DFT results

ThLaN2I in P21/m, under 3 GPa pressure
functional: DFT-HSE06
theoretical bandgap: 2.9 eV

FeAsF6 in R-3
functional: DFT-HSE06
remark: not the ground state
theoretical bandgap: 2.7 eV